DFT results

With r2SCAN meta-GGA, we obtain for the (010) surface of AgZn3GaS5 (P1) a surface energy σ of 0.4 J m-2. With r2SCAN meta-GGA, we obtain for the (001) surface of PbHf7O16 (P1) (remark: may be polar) a surface energy σ of 1.5 J m-2. With r2SCAN+rVV10, we obtain for the (100) surface of Cu2BeSnTe4 (I-4) a surface energy σ of 0.6 J m-2. With r2SCAN+rVV10, we obtain for the monoclinic Al2Be3CdHg2Cu2Te10 (111) surface (C2, No. 5) a surface energy σ of 0.5 J m-2. With r2SCAN+rVV10, we obtain for the (001) surface of NaWS3 (P-1) a surface energy σ of 0.3 J m-2. Calculations on the orthorhombic AlPd4Ni (010) surface (Cmmm, No. 65) with r2SCAN meta-GGA yield a surface energy σ of 1.6 J m-2. Calculations on the monoclinic Bi3Sr3Ba4KTe3 (100) surface (P2_1/m, No. 11) with r2SCAN+rVV10 (remark: perhaps lowered by a distortion) yield a surface energy σ of 0.5 J m-2. With r2SCAN meta-GGA, we obtain for the (100) surface of AgHgVO4 (Pnma) a surface energy σ of 0.6 J m-2. With r2SCAN+rVV10, we obtain for the trigonal Mo2Sc3Bi3Se13 (0001) surface (P312, No. 149) a surface energy σ of 0.1 J m-2. Calculations on the rhombohedral Al2AuAgO4 (10-17) surface (R-3m, No. 166) with r2SCAN meta-GGA yield a surface energy σ of 1.2 J m-2. With r2SCAN meta-GGA, we obtain for the (010) surface of RbScAl4CTeSe5 (Cm) a surface energy σ of 0.6 J m-2. With r2SCAN meta-GGA, we obtain for the orthorhombic RuNiMo2 (101) surface (Pmmn, No. 59) (no spin) a surface energy σ of 2.8 J m-2. With r2SCAN meta-GGA, we obtain for the orthorhombic AlNiCu2 (112) surface (Pmma, No. 51) (no spin) a surface energy σ of 1.8 J m-2. Calculations on the tetragonal Sc3BaS4 (100) surface (I4/mmm, No. 139) with r2SCAN meta-GGA yield a surface energy σ of 0.2 J m-2. With r2SCAN meta-GGA, we obtain for the tetragonal Pt2Fe4Na (210) surface (P4_2/mnm, No. 136) a surface energy σ of 1.4 J m-2. With r2SCAN meta-GGA, we obtain for the (310) surface of Zr3Si2 (P4/mbm) a surface energy σ of 2.1 J m-2. With r2SCAN meta-GGA, we obtain for the monoclinic SnHfSr3BaO7S (001) surface (C2/m, No. 12) a surface energy σ of 0.6 J m-2. With r2SCAN meta-GGA, we obtain for the triclinic Ga27As25N2 (-111) surface (P1, No. 1) a surface energy σ of 0.7 J m-2. Calculations on the trigonal ThPt2O6 (10-11) surface (P-31m, No. 162) with r2SCAN meta-GGA yield a surface energy σ of 1.5 J m-2. Calculations on the monoclinic Pt2NiCo5 (001) surface (P2/m, No. 10) with r2SCAN meta-GGA yield a surface energy σ of 1.4 J m-2. Calculations on the triclinic SnRu4Ge2Si (-111) surface (P1, No. 1) with r2SCAN meta-GGA yield a surface energy σ of 1.8 J m-2. Calculations on the orthorhombic Sc4YO6 (013) surface (Cmcm, No. 63) with r2SCAN meta-GGA yield a surface energy σ of 1.1 J m-2. With r2SCAN meta-GGA, we obtain for the (1-11) surface of Tl2GeO3 (P-1) a surface energy σ of 0.2 J m-2. With r2SCAN meta-GGA, we obtain for the cubic AlAc3N (110) surface (Pm-3m, No. 221) a surface energy σ of 0.8 J m-2. Calculations on the orthorhombic AlGa2Co (130) surface (Cmcm, No. 63) with r2SCAN meta-GGA yield a surface energy σ of 1.3 J m-2. Calculations on the (114) surface of PbZn31Te32 (P-4m2) with r2SCAN+rVV10 yield a surface energy σ of 0.5 J m-2. With r2SCAN meta-GGA, we obtain for the cubic WBeO4 (331) surface (F-43m, No. 216) a surface energy σ of 0.5 J m-2. Calculations on the (112) surface of ZnB2O4 (I-4) with r2SCAN meta-GGA yield a surface energy σ of 1.3 J m-2. With r2SCAN+rVV10, we obtain for the rhombohedral ThY2RbO2N2 (0001) surface (R-3m, No. 166) (another cut) a surface energy σ of 0.9 J m-2. With r2SCAN meta-GGA, we obtain for the hexagonal Al3Pd2Sm (11-21) surface (P6/mmm, No. 191) a surface energy σ of 1.6 J m-2. With r2SCAN+rVV10, we obtain for the monoclinic Hg2AgBa2CsTe2Se2F2 (110) surface (Cm, No. 8) a surface energy σ of 0.5 J m-2. With r2SCAN meta-GGA, we obtain for the orthorhombic Al2Ir3Ru2ZrHf2LiSi (100) surface (Imm2, No. 44) a surface energy σ of 2.1 J m-2.